WZn3 (2 1 1) surface in Pm-3m
functional: r2SCAN meta-GGA
E_surf: 2.19 J m⁻²

TaRu5 (11-21) surface in P-62m
functional: DFT-LDA
E_surf: 3.21 J m⁻²

La3GaTe2 (1 0 2) surface in Fddd
functional: r2SCAN meta-GGA
E_surf: 0.67 J m⁻²

Nb5ZnSb2 in I4/mcm, (100) surface
functional: r2SCAN meta-GGA
E_surf: 1.70 J m⁻²

SrPb3O4 in P-62c, (10-12) surface
functional: r2SCAN meta-GGA
remark: perhaps lowered by a distortion
E_surf: 0.42 J m⁻²

La4YSi2B8 (1 0 3) surface in P4/mbm
functional: r2SCAN meta-GGA
E_surf: 1.50 J m⁻²

Cr3GeN in P-421m, (210) surface
functional: r2SCAN meta-GGA
E_surf: 1.52 J m⁻²

Ca16VSi7O32 (1 0 1) surface in P1
functional: r2SCAN meta-GGA
remark: may be polar
E_surf: 1.01 J m⁻²

Aurivillius-phase BaBi2Ta2O9 (1 0 5) surface in I4/mmm
functional: r2SCAN meta-GGA
E_surf: 0.89 J m⁻²

half-Heusler MgNiBi (1 1 0) surface, without spin polarization
functional: r2SCAN meta-GGA
E_surf: 0.93 J m⁻²

Cu8Ge (1 1 0) surface in I4/mmm
functional: r2SCAN meta-GGA
E_surf: 1.49 J m⁻²

Ag2CdSnTe4 in I-42m, (102) surface
functional: r2SCAN+rVV10
E_surf: 0.41 J m⁻²

Y3InC in Pm-3m, (310) surface
functional: r2SCAN meta-GGA
E_surf: 1.52 J m⁻²

SrMgO2 (1 0 1) surface in Pnma
functional: r2SCAN meta-GGA
E_surf: 1.01 J m⁻²

SbPO2F6 in P-1, (100) surface
functional: r2SCAN+rVV10
E_surf: 0.12 J m⁻²

Ta11Al4 (1 0 1) surface in P2/m
functional: r2SCAN meta-GGA
E_surf: 2.52 J m⁻²